crystal	symmetry	functional	formation energy [eV per atom]
Mg1 P1 S4 Tl1	I-4	r²SCAN+rVV10	-0.73